When Mn_Al (12-fold site) in Fe5Al8 (space group No. 217) (1 out of 16) is calculated with SevenNet-0 (machine-learned potential), the substitution energy is 0.34 eV.

We ran HSE06 on P_N in La3NTe3 (space group No. 12) (1 out of 4) (remark: doubtful: it includes the strain energy of another functional's geometry) and found that its substitution energy is 1.94 eV.

When Sc_Hf (3-fold site) in Hf5Co2Sb (space group No. 69) (1 out of 20) is calculated with PET-OMAD-S (machine-learned potential), the substitution energy is -0.08 eV.

We ran PBEsol on Pd substituting for Zn in Y5Zn2Bi (space group I4/mcm) (1 in 8) and found that its substitution energy is -1.07 eV.

We ran PET-OMAD-S (machine-learned potential) on Ge_Se (site 1 of 2) in 4Hb-TaSe2 (1 out of 24) (remark: doubtful: it includes the strain energy of another functional's geometry) and found that its substitution energy is 2.06 eV.

We ran optB88-vdW on Cd substituting for Ta in AlB2-type TaB2 (space group P6/mmm) (1 in 24) (remark: doubtful: it includes the strain energy of another functional's geometry) and found that its substitution energy is 4.32 eV.

We ran PBEsol on K_Na (site 1 of 2) in Na2SrSnCl6 (space group No. 146) (1 out of 8) and found that its substitution energy is -0.23 eV.

When Pb_Cr in CrGaSe3 (space group No. 9) (1 out of 6) is calculated with r2SCAN+rVV10, the substitution energy is 1.77 eV.

We ran HSE06 on W_Nb in Ti2NbRuAl4 (space group No. 47) (1 out of 4) (remark: doubtful: it includes the strain energy of another functional's geometry) and found that its substitution energy is 0.89 eV.

When Fe_W in α-WO3 (space group No. 130) (1 out of 8) is calculated with PBEsol (remark: doubtful: the cell isn't fully relaxed), the substitution energy is 7.41 eV.

When Si_Ge in Cu2GeSe3 (space group No. 157) (1 out of 6) is calculated with r2SCAN, the substitution energy is -0.39 eV.

When Cu_Ga in Ba3Ga2Si4 (space group No. 12) (1 out of 6) is calculated with r2SCAN, the substitution energy is -0.06 eV.

When Pt_Mg in MgGeAs2 (space group No. 122) (1 out of 8) is calculated with HSE06, the substitution energy is 1.34 eV.

When Bi_Te (site 2 of 3) in ordered MoS0.5Se0.75Te0.75 (space group No. 1) (1 out of 6) is calculated with optB88-vdW (remark: doubtful: it includes the strain energy of another functional's geometry), the substitution energy is 1.45 eV.

We ran PET-OMAD-S (machine-learned potential) on Cu substituting for Ga in SC16 GaAs (space group Pa-3) (1 in 32) and found that its substitution energy is 0.96 eV.

We ran PBEsol on Ta_Hf in HfMn2Ga5 (space group No. 12) (1 out of 4) (remark: doubtful: it relaxed to a cell whose proportions differ from the given one's by over 8%) and found that its substitution energy is 1.11 eV.